We ran r2SCAN+rVV10 on rock-salt RbI in Fm-3m and found that its density ρ is 3.62 g/cm³, its energy above the lowest-energy combination of other phases is -283 meV per atom and its energy of cohesion is 2.85 eV atom⁻¹. Experimentally, it has a density of 3.55 g/cm³ (NaCl type) and a cohesive energy of 2.7 eV per atom.

We ran r2SCAN+rVV10 on the (110) facet of AlIn2Tl3Se6 in I4/mcm (remark: may be polar) and found that its surface energy is 0.6 J m-2.

When Al11Zn10Cu2Pd24Ta in P-3m1 is calculated with r2SCAN, the net magnetization is 0.0 μB/atom.

We ran r2SCAN on ZnCdK2P2 in Pmmn and found that its net magnetization is 0.0 μB/atom.